First-principles data

tetragonal CaAg2Ge2 [I4/mmm], -1% [110] uniaxial strain by hybrid DFT (HSE06) -> mean density of states in a window of roughly ±0.2 eV centred on EF 0.264 states/eV per atom, strain energy Es 0.508 meV/atom, σ_uniaxial (tensile > 0) -0.684 GPa
Rb2PtH4 [I4/mmm], on the lattice of K2PtH4 by DD-PBE0 -> computed bandgap 5.08 eV
SbTlF6 [R-3] by hybrid DFT (HSE06) -> E_form -2.37 eV/atom
tetragonal TiSiO4 [I-4m2] by PBEsol+U -> polycrystalline shear modulus in the Voigt-Reuss-Hill approximation 91.51 GPa, E_Hill 239.8 GPa, elastic modulus C11 379.5 GPa, elastic modulus C12 123.7 GPa, elastic modulus C13 147.9 GPa
tetragonal TaIrRhZn [I-4m2], +1.5% [001] uniaxial strain by DFT (r2SCAN) -> mean density of states in a window of roughly ±0.2 eV centred on EF 0.291 states/eV per atom, average Fermi velocity 7.354 10⁵ m/s, strain energy Es 2.010 meV/atom, σ_uniaxial (tensile > 0) 2.592 GPa
Lu2O2S [P-3m1] by DFT (r2SCAN) -> volume per atom 15.4 Å³ per atom
monoclinic MgCdHg2S4 [Cm] by hybrid DFT (HSE06) -> E_form -0.71 eV/atom
WRu2Cu [Pmmm] by DFT-PBEsol (remark: without LO-TO splitting) -> highest Γ-point phonon frequency 240 cm⁻¹
orthorhombic SnCGeSi5 [Pmm2] by DFT (r2SCAN) -> lowest zone-centre optic mode frequency (negative when imaginary) 76.81 cm⁻¹
infinite-layer LaNiO2 by DFT (LDA) -> net spin moment 0.00 μ_B/atom
MgZnSn [P63mc] by DFT (LDA) -> E_form -0.06 eV/atom
rhombohedral Si4As7N [R3] by vdW-DF-cx -> mean density of states in a window of roughly ±0.4 eV centred on EF 0.203 states/eV per atom